bismuth tantalate [P-1], substitutional Ge on the Ta site (Ge_Ta) (site 1 of 2), 1 in 4 by SevenNet-l3i5 (machine-learned potential) => substitutional energy 5.92 eV
Sr3Pt4Zn4 [Immm], neutral Zn-on-Pt antisite (3-fold site), 33-atom cell by HSE12s => DOS near EF (about ±0.4 eV) 0.311 states/eV per atom
TiWCo3Al3 [P-4m2], neutral Co vacancy (V_Co) (next to 4 Al, 4 Co and 4 W), 32-atom cell by DFT (r2SCAN) => DOS near EF (about ±0.4 eV) 0.591 states/eV per atom, spin polarization around the Fermi energy -17.51 %, net magnetic moment of the simulation cell (spin only) 22.24 μB, maximum site-projected spin moment 1.823 μB
TaPt8 [I4/mmm], (001) facet, 5.9 Å film by DFT (LDA) (remark: doubtful: it includes the strain energy of another functional's geometry) => specific surface energy 2.92 J m⁻²
Sr4NiO6 [R-3c], substitutional Se on the O site (Se_O), 8.33% Se by DFT (LDA) (remark: doubtful: the moment doesn't fit the electron count, so bands are partly filled on this k-mesh) => net magnetic moment of the simulation cell (spin only) 0.643 μB, maximum site-projected spin moment 0.230 μB
ordered Ga0.6Al0.4As [I-4m2], (100) facet, 6.0 Å film by PET-MAD-S 1.6 (machine-learned potential) => specific surface energy 0.79 J m⁻²
SrCaCu4O4 [I-4m2] by DFT-PBEsol => average electron effective mass 0.28 m_0
FeRh2Sn [I4/mmm] by hybrid DFT (HSE06) => calculated band gap 0.00 eV
ZrTi3Te8 [R-3m], sheet, 3 layers by r²SCAN+D3(BJ) => calculated band gap 0.00 eV
Fe3CoNi [R3m], (11-20) facet, 6.1 Å film by DFT (r2SCAN) (remark: not the ground state; doubtful: it includes the strain energy of another functional's geometry) => specific surface energy 2.23 J m⁻²
Ta3Mo3C4 [P4mm], (110) surface, 6.6 Å film by hybrid DFT (HSE06) (remark: doubtful: it includes the strain energy of another functional's geometry) => specific surface energy 1.86 J m⁻²
1T-niobium ditelluride by HISS => DOS near EF (about ±0.2 eV) 0.504 states/eV per atom, mean Fermi speed 5.731 10⁵ m/s
MgLa3O [Pm-3m], neutral La vacancy (V_La), 40-atom cell by DFT (r2SCAN) => DOS near EF (about ±0.4 eV) 0.851 states/eV per atom
VRu2Ga [Fm-3m], (110) facet, 8.4 Å film by r²SCAN+SOC => calculated band gap 0.00 eV
TiNb3 [Fm-3m], (110) facet, 18.4 Å film by OFR2 => work function φ 4.50 eV
NbRuNiAl [I-4m2], neutral Ru antisite on the Nb site (Ru_Nb), 32-atom cell by r²SCAN+rVV10 => DOS near EF (about ±0.4 eV) 0.584 states/eV per atom
ordered Cd0.6Zn0.4S0.4Se0.6 [Cm], substitutional As on the Se site (As_Se) (next to 1 Cd and 3 Zn), 1 in 9 by DFT (LDA) (remark: doubtful: it includes the strain energy of another functional's geometry) => substitutional energy 1.90 eV
Sc6ZnBi2 [P-62m], neutral Zn antisite on the Bi site (Zn_Bi), 27-atom cell, from the pure elements by DFT (LDA) (remark: doubtful: it includes the strain energy of another functional's geometry) => formation energy E_f 2.05 eV
Fr2ScAgCl6 [Fm-3m] by DFT-PBEsol => orientationally averaged electronic relative permittivity εr,∞ 3.725, long-wavelength refractive index n∞ averaged over polarisation directions 1.930, ne − no 0.000
wurtzite cadmium selenide [P63mc] by vdW-DF2 (remark: doubtful: it includes the strain energy of another functional's geometry) => ΔEf -0.63 eV per atom [measured: formation enthalpy -34.6 kcal/mol (wurtzite, 298 K)]
Ga2AlPAs2 [C2], neutral Ga self-interstitial (Ga_i), 48-atom cell, from the pure elements by rSCAN (remark: doubtful: it includes the strain energy of another functional's geometry) => formation energy E_f 3.51 eV
SrMgAuAg [R3m], (11-20) facet, 11.7 Å film by DFT (r2SCAN) => mean nearest-neighbour (NN) spacing 2.861 angstrom, height difference between the highest and lowest nuclei in the film 9.384 angstrom, closest atom–atom distance 2.670 angstrom
filled beta-Mn-type Mo3Ni2N, neutral Mo vacancy (V_Mo), 24-atom cell, from the pure elements by DFT (r2SCAN) => formation energy E_f 2.51 eV
Zr4C2TeSe [P-6m2], Ti substituting for Zr (site 1 of 2), 1 in 16 by DFT-PBEsol => DOS near EF (about ±0.4 eV) 0.256 states/eV per atom